Formula & Space group & System & Theory & Remark & Defect formation enthalpy ΔH$_{f}$ [eV] \\
\hline
monoclinic Hg$_{7}$SeTe$_{6}$ & Cm & neutral Te vacancy (VTe) (site 1 of 6), 42-atom supercell, referenced to the pure elements & DFT-r2SCAN & - & 1.65 \\
MgTaRuIr & F-43m & neutral Ir-on-Ru antisite, 32-atom cell, from the pure elements & DFT-HSE06 & doubtful: it includes the strain energy of another functional's geometry & 0.33 \\
orthorhombic HfTi$_{2}$N$_{4}$ & Cmcm & neutral He in an interstitial position (He$_\text{i}$), 42-atom supercell, referenced to the pure elements & DFT-HSE06 & doubtful: it includes the strain energy of another functional's geometry & 3.68 \\
tetragonal BaPd$_{4}$SnP$_{2}$ & P4/mmm & neutral Ba vacancy (VBa), 32-atom supercell, referenced to the pure elements & PET-OMAD-S (machine-learned potential) & - & 3.50 \\
cubic Ta$_{2}$WMo & Fm$\bar{3}$m & neutral W vacancy (VW), 32-atom supercell, referenced to the pure elements & rMS-RPBEl & doubtful: it includes the strain energy of another functional's geometry & 3.44 \\
tetragonal PtS & - & neutral native Pt interstitial (Pt$_\text{i}$), (001) biaxial strain ε = +1.5%, 32-atom cell, Pt-rich limit & DFT-r2SCAN & doubtful: it includes the strain energy of another functional's geometry & 3.44 \\
monoclinic K$_{2}$NaInAs$_{2}$ & C2/c & neutral antisite K on the In sublattice (KIn), 24-atom supercell, referenced to the pure elements & DFT-HSE06 & doubtful: it includes the strain energy of another functional's geometry & 2.74 \\
GaAl2P2As & Cm & neutral P vacancy (next to 3 Al and 1 Ga), 36-atom cell, from the pure elements & vdW-DF3-opt2 & doubtful: it includes the strain energy of another functional's geometry & 3.89 \\
rhombohedral NiMoF$_{6}$ & R$\bar{3}$ & neutral Cu in an interstitial position (Cu$_\text{i}$), 32-atom supercell, referenced to the pure elements & AM05 & doubtful: it includes the strain energy of another functional's geometry & 2.50 \\
tetragonal Sr$_{2}$CuO$_{2}$Cl$_{2}$ & I4/mmm & neutral O vacancy (VO), 35-atom supercell, referenced to the pure elements & optPBE-vdW & doubtful: it includes the strain energy of another functional's geometry & 2.88 \\
tetragonal Pd$_{14}$AuBi & P4/mmm & neutral Pd vacancy (VPd) (site 1 of 5), 32-atom supercell, referenced to the pure elements & r2SCAN+SOC & - & 1.16 \\
Ir2PdSi2 & P4/mbm & neutral Si vacancy, 40-atom cell, from the pure elements & DFT-PBEsol & - & 2.51 \\
orthorhombic MgB$_{2}$C$_{2}$ & Pnnm & neutral antisite C on the B sublattice (CB), 60-atom supercell, referenced to the pure elements & SevenNet-0 (machine-learned potential) & - & 1.09 \\
rhombohedral MgFeSn$_{2}$O$_{6}$ & R3 & neutral native Sn interstitial (Sn$_\text{i}$), 40-atom supercell, referenced to the pure elements & r2SCAN+rVV10 & doubtful: it includes the strain energy of another functional's geometry & 4.91 \\
orthorhombic SnGe$_{11}$ & C222 & neutral antisite Sn on the Ge sublattice (SnGe) (site 5 of 5), 24-atom simulation cell, Sn-rich chemical potentials & DFT (LDA) & doubtful: it includes the strain energy of another functional's geometry & 0.10 \\
rhombohedral Y$_{8}$CGe$_{3}$Te$_{4}$ & R$\bar{3}$m & neutral native Y interstitial (Y$_\text{i}$), 32-atom supercell, referenced to the pure elements & DFT-HSE06 & doubtful: it includes the strain energy of another functional's geometry & 2.40 \\